* Zn2Rh [Cmcm]: r2SCAN meta-GGA stiffness coefficient c44 55.7 GPa, stiffness coefficient c55 100 GPa, stiffness coefficient c66 75.3 GPa
* OsC6N4H8Cl4 [P-1]: r2SCAN+rVV10 electron effective mass m_n* (density of states) 7.0 m0, effective conduction band density of states (300 K) 4.6e+20 cm⁻³, energy difference from the first conduction band to the next with the same spin 0.10 eV, m_h* 31 m0, hole density-of-states effective mass 13 m0, N_v at 300 K 1.2e+21 cm⁻³
* CrU2Se6 [P21/c]: r2SCAN meta-GGA magnitude of the Cr spin magnetic moment with spin-orbit coupling 2.77 Bohr magnetons, magnitude of the U spin magnetic moment with spin-orbit coupling 1.69 Bohr magnetons, net spin moment with SOC 5.89 μB per formula unit
* AlBa2O3F [P4/nmm]: r2SCAN meta-GGA bulk modulus B_0 98 GPa
* AlAsO4 [C2221]: HSE06 hybrid DFT theoretical lowest direct bandgap 6.23 eV, theoretical band gap including spin-orbit coupling 6.23 eV
* Zn6CuPdBa2 [Fm-3m]: r2SCAN meta-GGA unscreened Drude plasma frequency ħω_p 3.63 eV, lowest-energy plasmon 10.54 eV, solar absorptance α_s (opaque) 46 %, light transmittance τ_v of a 10 nm layer 19 %, mean imaginary part of the interband dielectric function from 800 to 2500 nm 17
* LaKFr2Br6 [Fm-3m]: r2SCAN+rVV10 NN La–Br separation 2.90 Å, NN K–Br separation 3.06 Å, NN Fr–Br separation 4.22 Å
* NpSm3K3S8 [R-3m]: r2SCAN+rVV10 volume 28.2 Å^3/atom
* BeZnSe2 [Pmn21]: GW (G0W0 from r2SCAN) theoretical energy gap 3.89 eV
* K3Li2Ba3Al4O20B6F [P-62c]: r2SCAN meta-GGA basal-plane hole effective mass 9.7 m0, hole eff. mass (c direction) 30 m0
* Y2GeRuO8 [C2]: r2SCAN meta-GGA electron occupation of the 4d subshell per ruthenium atom 5.4, occupied Ru 4d band centre relative to the VBM -5.34 eV, electron occupation of the 2p subshell per oxygen atom 4.9, occupied O 2p band centre relative to the VBM -3.20 eV
* In3Y7N2 [Cmmm]: r2SCAN meta-GGA Drude plasma energy ħΩ_p 2.10 eV, Fermi velocity v_F (rms) 3.15 ×10⁵ m/s, ρλ 35.9 ×10⁻¹⁶ Ω m², minimum unscreened plasma frequency 1.90 eV, max. plasma freq. 2.36 eV, ρλ product along the best axis 29.6 ×10⁻¹⁶ Ω m²